DFT results

| crystal | case | functional | length of the newly formed Si-Cl bond in the product [Å] |
|---|---|---|---|
| Si(100)-(2×1):H with one H on each dimer atom | etch step (*Si)2(*SiH)SiH + HCl(g) → (*Si)2(*SiH)SiCl + H2(g) (HCl replacing H), 1.18 nm² cell | r2SCAN+rVV10 | 2.08 |